DFT results

compound	symmetry	case	experiment	functional	remark	result
TiGeMoS4	P1	-	-	r2SCAN+rVV10	-	density 4.27 g cm⁻³; E_hull (compound itself excluded from the hull) 74 meV per atom; E_coh 4.90 eV atom⁻¹; density of states at the Fermi level 0.16 per eV per atom
K₂GeSi₃O₉	P6₃/m	-	-	r²SCAN	-	average volume per atom 12.6 Å3/atom
(011̄5)-oriented Zr₂Re₃Zn surface	R3̄m	-	-	r²SCAN	-	work function 4.27 eV
CuBO₂	I4̄2d	-	-	HSE06	-	theoretical minimum direct energy gap 3.10 eV
BaHgGe₂O₆	P2₁/c	-	-	r²SCAN	-	net magnetization 0.00 Bohr magnetons per atom
V2B2O5	Pna21	-	-	r2SCAN+U	-	theoretical bandgap energy 2.24 eV
kappa-Fe₃AlC	-	-	-	PBEsol	-	compression modulus 241 GPa
KNa₂Sb	Fm3̄m	-	-	DD-RSH-CAM with spin-orbit coupling	-	offset of the lowest direct gap above the band gap calculated with DD-RSH-CAM 0.00 eV
ScAgC	Ama2	-	-	r²SCAN	-	density 6.24 g cm⁻³; E_hull (compound itself excluded from the hull) 32 meV per atom; E_coh 5.21 eV atom⁻¹; density of states at the Fermi level 0.31 per eV per atom
ScAs₃Se₆	R3̄m	-	-	r2SCAN+rVV10	-	net magnetization 0.00 Bohr magnetons per atom
CaAg₄MgO₄	C2	-	-	r²SCAN	-	net magnetization 0.00 Bohr magnetons per atom
V₂RuAg	I4/mmm	-	-	r²SCAN	-	maximum local magnetic moment 1.09 μB; spontaneous magnetization 0.00 T; magnitude of the spin polarisation of the Fermi-level density of states 0.00 %
La₂PdSiO₆	I4mm	-	-	r²SCAN	-	theoretical bandgap energy 1.16 eV
keutschite (AgCu₂AsS₄)	-	-	-	AFQMC on cohesion (with the RPA's size correction)	-	AFQMC cohesive energy 3.42 eV atom⁻¹; correlation fraction of the cohesive energy (E_coh^corr/E_coh) 59 %
wurtzite magnesium selenide	P6₃mc	-	-	r²SCAN	-	average volume per atom 26.3 Å3/atom
CuAuGeSe₃	P2₁/c	-	-	r2SCAN+rVV10	-	theoretical bandgap energy 1.02 eV
Ge₂MoO₇	P1	-	-	r²SCAN	-	average volume per atom 11.7 Å3/atom
Cu₂GeO₄	I4₁/a	-	-	r2SCAN+U	-	average volume per atom 11.7 Å3/atom
Be₄Al₅V₃O₁₆	P2₁/m	-	-	r2SCAN+U	-	density 3.97 g cm⁻³; E_hull (compound itself excluded from the hull) 7 meV per atom
NiPd₃	P6₃/mmc	-	-	r²SCAN	-	net magnetization 0.52 Bohr magnetons per atom
Ba₆Si	Cmcm	-	-	r²SCAN	the magnetic order is undecided	maximum local magnetic moment 0.05 μB; spontaneous magnetization 0.01 T; magnitude of the spin polarisation of the Fermi-level density of states 37 %
L12 Fe₃Pd	-	j: 1.0, double counting: fixed, bands: pbesol, kelvin: 600	-	PBEsol+DMFT at 600 K with J = 1 eV and a fixed double counting	-	magnetic-ion character at the poorer band edge in DMFT, set to 0 if gapless or if a wide band determines the gap 0.00 %
CoRu₅	P6̄m2	-	-	r²SCAN	-	compression modulus 306 GPa
(1 1 1)-oriented anti-bixbyite Mg₃Sb₂ surface	-	-	Mg3Sb2 (P-3m1): ionisation energy = 3.8 eV (photoemission threshold)	r²SCAN	-	valence band maximum below the vacuum level 4.56 eV
MgZnTe2	I-42d	-	-	HSE06	-	average volume per atom 31.3 Å3/atom
PbCuO2	Imma	-	-	r²SCAN	-	maximum local magnetic moment 0.55 μB; spontaneous magnetization 0.00 T; energy of the lowest non-ferromagnetic order relative to the ferromagnetic state -79 meV per magnetic atom
TiV₂O₆	P4₁2₁2	-	-	r2SCAN+U	the magnetic order is undecided	maximum local magnetic moment 0.77 μB; spontaneous magnetization 0.23 T; energy of the lowest non-ferromagnetic order relative to the ferromagnetic state 0.0 meV per magnetic atom
Mn₃Co₂Al₃	P4/mmm	-	-	r²SCAN	-	density 6.06 g cm⁻³; E_coh 4.08 eV atom⁻¹; density of states at the Fermi level 0.334 per eV per atom
Zr₈CoPd₈CuPb₈	P4̄2m	-	-	r²SCAN	-	net magnetization 0.00 Bohr magnetons per atom
Fe2Ni2Ir	Pmmn	-	-	r²SCAN	-	theoretical bandgap energy 0.00 eV
As2Te3	P21/c	-	band gap = 1.0 eV	G0W0 with spin-orbit coupling	-	theoretical bandgap energy 1.24 eV
(2 0 1)-oriented ZnMnGeO₄ surface	Pnma	-	-	r2SCAN+U+rVV10	-	valence band maximum below the vacuum level 5.53 eV